Simulation summary

r2SCAN+SOC run on Cu₂HgPbS₄ (No. 121), at 1 gigapascals finished: density of states within about 0.2 eV of the Fermi energy = 0.211 states/eV per atom
PBEsol run on TaAuCu (No. 187) finished: density of states within about 0.2 eV of the Fermi energy = 0.319 states/eV per atom, mean Fermi velocity ⟨vF⟩ = 6.099 10⁵ m/s, arithmetic mean of the Voigt and Reuss shear moduli = 81.80 GPa, Young's modulus E in the Hill approximation = 217.0 GPa, elastic stiffness coefficient c11 = 347.4 GPa, elastic stiffness coefficient c12 = 155.2 GPa